Simulation summary

According to DFT (LDA), Ti₃NbC₄ in P4̄3m (-2% uniaxial strain along [110]) has a volume of 12.7 Å³/atom.

According to DFT-PBEsol, MgZnO₂ in P3m1 has a formation energy of -2.10 eV atom⁻¹.

According to PET-OMat-S (machine-learned potential), NiMnSSe in R3m has a formation energy of -0.31 eV atom⁻¹.

At the DFT-PBE level, CuCrHfSe₄ in P2/m (+2% uniaxial strain along [001]) shows a total magnetic moment per atom of 0.42 Bohr magnetons per atom.

At the PET-OMat-S (machine-learned potential) level, Zr2WMo3N6 in P3m1 (-2% biaxial strain in the (11-20) plane) shows an E_strain of 15.98 meV/atom and an avg. in-plane stress (+ = tension) of -11.89 GPa.

At the SevenNet-0 (machine-learned potential) level, Heusler FeCo₂Ge in Fm3̄m shows a volume of 11.8 Å³/atom.

At the rev-vdW-DF2 level, PbSi₄CGe₄ in R3m (at 2 GPa) shows a (V − V_0)/V_0 of -3.423 %.

According to DFT-PBE, a sheet of NiOCl (on the lattice of CrOCl) has an average DOS within approximately ±0.2 eV of the Fermi level of 0.692 states/eV per atom, a spin polarization around the Fermi energy of 41.59 % and a largest local spin magnetic moment μ_spin of 0.510 μB.

At the DFT (LDA) level, ZrSi5N8 in I-4 (on the lattice of GeSi5N8) shows a nearest-neighbor distance averaged over all atoms of 1.715 Å and an average Zr-site bond length (4 nearest neighbors) of 1.950 Å.

According to DFT-PBEsol, B2 AuY in Pm3̄m has an elastic stiffness coefficient c44 of 37.60 GPa, a ν_H of 0.348, a polycrystalline longitudinal sound velocity of 3.627 km s⁻¹, a transverse sound velocity v_t of the polycrystalline aggregate of 1.752 km s⁻¹ and a Debye temperature from elastic wave velocities of 208.3 K.

At the DFT-PBEsol level, CoPt₂Ni₃Si₆ in P4mm (+0.5% biaxial strain in the (001) plane) shows a volume of 12.5 Å³/atom.

According to DFT (LDA), YSc₂N₃ in Cmcm (-2.25% uniaxial strain along [010], other dimensions held) has an orientationally averaged effective hole mass (harmonic average) of 0.337 m_e.

At the DFT-PBE level, SnSi5C6 in Cm shows an orientationally averaged effective hole mass (harmonic average) of 0.490 m_e, a modulus of rigidity (Hill average) of 161.0 GPa, an E_Hill of 378.4 GPa, a ν_H of 0.175 and a H_V (empirical estimate) of 24.31 GPa.

According to HSE06+D3(BJ), MgCdHg3Se5 in Imm2 has a calculated energy band gap of 0.83 eV.

At the DFT-r2SCAN level, rock-salt NaBr in Fm-3m shows a calculated lowest direct bandgap of 5.019 eV. Measurements on it find a band gap of 7.5 eV (rock-salt, approximate).

At the PET-OMat-S (machine-learned potential) level, PbSiGe₂ in P2 shows a modulus of rigidity (Hill average) of 16.07 GPa, an E_Hill of 43.67 GPa, a ν_H of 0.359, a polycrystalline longitudinal sound velocity of 3.202 km s⁻¹, a transverse sound velocity v_t of the polycrystalline aggregate of 1.501 km s⁻¹ and a Debye temperature from elastic wave velocities of 179.1 K.

At the SCAN level, Zr₂Ti₂Pt₃Si₅ in C2 shows an average DOS within approximately ±0.4 eV of the Fermi level of 0.571 states/eV per atom.

According to HSE06@PBE, HgZnS2 in R3m (+3% biaxial strain in the (0001) plane) has a calculated energy band gap of 1.23 eV.

At the DFT-PBEsol level, cotunnite HfO2 in Pnma (at 1.5 GPa) shows an orientationally averaged effective hole mass (harmonic average) of 1.003 m_e.

According to RPBE, GaB₅N₃Sb₃ in P6̄m2 has an average DOS within approximately ±0.4 eV of the Fermi level of 0.212 states/eV per atom.

According to DFT-PBEsol, HfTiMoN₃ in P3m1 (-1.5% biaxial strain in the (11-20) plane) has a calculated energy band gap of 0.00 eV.

At the PET-OMat-S (machine-learned potential) level, AuAlSSe in R3m shows a volume of 19.0 Å³/atom.

According to SCAN, hafnium zirconate (HfZrO₄) in P4̄m2 (+3% uniaxial strain along [110]) has an electron band mass of 0.85 m_e.

According to SevenNet-0 (machine-learned potential), Sr₂Mn₂ZnSn₃ in I4mm has an elastic stiffness coefficient c44 of 14.53 GPa.

According to PBE+D3(BJ), NbWS₃Te in P3m1 (-1.5% biaxial strain in the (0001) plane) has a calculated energy band gap of 0.00 eV.

According to LAK, Hf₂Si₄C₃Ge₃ in P3m1 (remark: doubtful: it includes the strain energy of another functional's geometry) has a formation energy of 0.28 eV atom⁻¹.

At the DFT-PBEsol level, Hf₂Ti₂NbN₅ in Cm (-1% uniaxial strain along [001]) shows a lattice parameter a of 9.715 Å, a b of 4.371 Å, a lattice parameter c of 6.841 Å, a ρ_calc of 9.851 g/cc, a nearest-neighbor distance averaged over all atoms of 2.128 Å and a smallest first-neighbour distance of nitrogen of 2.088 Å.

At the PET-OMat-S (machine-learned potential) level, CoMo₃ in R3̄m (remark: not the ground state) shows a volume of 14.7 Å³/atom.

According to DFT-PBEsol, In₂Al₄N₅P in P3m1 (-0.5% biaxial strain in the (0001) plane) has a lattice parameter a of 3.335 Å, a lattice parameter c of 16.64 Å, a ρ_calc of 4.541 g/cc, a nearest-neighbor distance averaged over all atoms of 1.955 Å, a smallest first-neighbour distance of aluminum of 1.863 Å and a longest Al bond length in the first coordination shell of 2.003 Å.

According to DFT-PBEsol, pyrochlore yttrium hafnate in Fd3̄m (at 4 GPa) has a lattice parameter a of 10.31 Å, a ρ_calc of 7.831 g/cc, a nearest-neighbor distance averaged over all atoms of 2.096 Å, a smallest first-neighbour distance of oxygen of 2.045 Å, a longest O bond length in the first coordination shell of 2.233 Å and a (V − V_0)/V_0 of -2.082 %.

According to PET-MAD-S 1.6 (machine-learned potential), HfTiO4 in P21/c (+2% uniaxial strain along [100]) has an E_strain of 2.651 meV/atom and an applied uniaxial stress (σ > 0 for tension) of 3.747 GPa.

According to DFT-PBEsol, NaTiNBr in R3m (+2% biaxial strain in the (11-20) plane) has a lattice parameter a of 3.349 Å, a lattice parameter c of 20.44 Å, a ρ_calc of 4.191 g/cc, a nearest-neighbor distance averaged over all atoms of 2.365 Å, a smallest first-neighbour distance of sodium of 2.597 Å and a longest Na bond length in the first coordination shell of 2.641 Å.